Computed values

DFT-PBEsol run on cluster of 4 Sn atoms on adsorbate-free tetragonal W2N(001) isostructural with β-Mo2N, lowest-energy 3D or upright configuration (remark: the surface is metastable, as it has a lower form) finished: shortest Sn-Sn distance within the cluster = 2.83 Å, shortest distance to a surface N atom = 2.45 Å, net Bader charge on the cluster = -0.05 e, net Hirshfeld spin moment on the cluster = 0.0 μB, adhesion energy against the free cluster frozen in this shape (positive if bound) = 9.27 eV